When the Bi_Zn defect (site 2 of 4) in rhombohedral Zn3S2Se [R3] (1 in 12) is calculated with PBEsol, the net μ_spin per cell is 0.926 Bohr magnetons and the maximum local spin moment is 0.282 Bohr magnetons.
We ran vdW-DF on the Al_Cd defect in cubic spinel cadmium chromite (1 in 4) (remark: doubtful: the moment doesn't fit the electron count, so bands are partly filled on this k-mesh) and found that its net μ_spin per cell is 24.09 Bohr magnetons and its maximum local spin moment is 2.861 Bohr magnetons.
We ran LDA on Ga substituting for Sn in inverse spinel Mg2SnO4 [Imma] (1 in 4) (remark: doubtful) and found that its net μ_spin per cell is 0.001 Bohr magnetons and its maximum local spin moment is 0.000 Bohr magnetons.
We ran optB86b-vdW on the Br_Se defect in trigonal HfZr2S5Se [P3m1] (1 in 4) (remark: doubtful) and found that its net μ_spin per cell is 0.288 Bohr magnetons and its maximum local spin moment is 0.041 Bohr magnetons.
When the neutral In_S defect in trigonal In4Se3S [P3m1] (32-atom cell) is calculated with r2SCAN+D3(BJ) (remark: doubtful: the moment doesn't fit the electron count, so bands are partly filled on this k-mesh), the net μ_spin per cell is 0.557 Bohr magnetons and the maximum local spin moment is 0.095 Bohr magnetons.
When N substituting for O in rhombohedral BaTiO3 [R3m] (16.7% N) is calculated with PBEsol, the net μ_spin per cell is 1 Bohr magnetons and the maximum local spin moment is 0.283 Bohr magnetons.
When the N_O defect (3-fold site) in monoclinic zinc tungstate (12.5% N) is calculated with r2SCAN+D3(BJ)-ATM, the net μ_spin per cell is 1 Bohr magnetons and the maximum local spin moment is 0.628 Bohr magnetons.
We ran PBEsol on the Cl_Se defect in trigonal Sn3SeTe2 [P-3m1] (1 in 4) (remark: doubtful) and found that its net μ_spin per cell is 0.109 Bohr magnetons and its maximum local spin moment is 0.004 Bohr magnetons.
When the neutral V_Al defect (next to 1 As and 3 P) in rhombohedral Al2PAs [R3m] (28-atom cell) is calculated with LDA (remark: doubtful), the net μ_spin per cell is 1.072 Bohr magnetons.
When Ta substituting for Zr (6-fold site) in Zr2SSe2Te [P3m1] (1 in 8) is calculated with PBEsol (remark: doubtful), the net μ_spin per cell is 0.414 Bohr magnetons and the maximum local spin moment is 0.103 Bohr magnetons.
We ran PBE+D3(BJ) on As substituting for Te (site 2 of 4) in InGaSeTe [P3m1] (8.33% As) (remark: doubtful: the moment doesn't fit the electron count, so bands are partly filled on this k-mesh) and found that its net μ_spin per cell is 0.557 Bohr magnetons and its maximum local spin moment is 0.050 Bohr magnetons.
We ran r2SCAN on the O_F defect in tetragonal potassium bifluoride (1 in 16) and found that its net μ_spin per cell is 1 Bohr magnetons.
We ran PBE on the neutral Pb_i defect in phoenicochroite (CrPb2O5) (32-atom cell) and found that its net μ_spin per cell is 2 Bohr magnetons and its maximum local spin moment is 0.388 Bohr magnetons.
We ran PBEsol on the As_Se defect in tetragonal ThOSe (thorium oxyselenide) [P4/nmm] (1 in 8) (remark: doubtful) and found that its net μ_spin per cell is 0.106 Bohr magnetons and its maximum local spin moment is 0.033 Bohr magnetons.
We ran r2SCAN on a neutral Sc vacancy in ScIn2AlN4 [C2/m] (32-atom cell) and found that its net μ_spin per cell is 2.922 Bohr magnetons and its maximum local spin moment is 0.234 Bohr magnetons.
We ran optB88-vdW on Cd substituting for Al (site 2 of 3) in Be2Al3GaO8 [Pm] (1 in 9) (remark: doubtful: a missing or small moment may come from starting with too little spin, or none) and found that its net μ_spin per cell is 0.000 Bohr magnetons and its maximum local spin moment is 0.000 Bohr magnetons.
We ran PBE+D3(BJ) on the Sb_S defect (next to 3 Cr) in trigonal WCrS2Se2 [P3m1] (under -2% of biaxial strain in the (0001) plane, 1 in 8) (remark: doubtful: the moment doesn't fit the electron count, so bands are partly filled on this k-mesh) and found that its net μ_spin per cell is 0.769 Bohr magnetons and its maximum local spin moment is 0.472 Bohr magnetons.
We ran PBEsol+U on Cu substituting for Zn (site 1 of 2) in MgCdZnO3 [P3m1] (25% Cu) (remark: doubtful) and found that its net μ_spin per cell is 0.207 Bohr magnetons and its maximum local spin moment is 0.082 Bohr magnetons.
When the neutral V_Sb defect in monoclinic AsSbS3 [C2/m] (30-atom cell) is calculated with rVV10 (remark: doubtful), the net μ_spin per cell is 0.175 Bohr magnetons and the maximum local spin moment is 0.017 Bohr magnetons.
When the Bi_Se defect (site 4 of 10) in triclinic Cd8Zn3HgS2Se10 [P1] (1 in 10) is calculated with RPBE (remark: doubtful), the net μ_spin per cell is 0.141 Bohr magnetons and the maximum local spin moment is 0.067 Bohr magnetons.
When the neutral V_La defect in tetragonal LaNbO4 (lanthanum niobate) [I41/a] (24-atom cell) is calculated with WC, the net μ_spin per cell is 3 Bohr magnetons and the maximum local spin moment is 0.628 Bohr magnetons.
We ran PBEsol on a neutral In vacancy (site 4 of 4) in In2GaAs2Sb [P3m1] (36-atom cell) (remark: doubtful) and found that its net μ_spin per cell is 0.332 Bohr magnetons and its maximum local spin moment is 0.055 Bohr magnetons.
We ran PBE on the neutral V_Zr defect (site 1 of 2) in orthorhombic HfZr3O8 [Pmm2] (24-atom cell) and found that its net μ_spin per cell is 3.999 Bohr magnetons and its maximum local spin moment is 0.509 Bohr magnetons.
We ran PBE on the neutral V_Cl defect (12-fold site) in orthorhombic barium chloride (24-atom cell) and found that its net μ_spin per cell is 1 Bohr magnetons and its maximum local spin moment is 0.022 Bohr magnetons.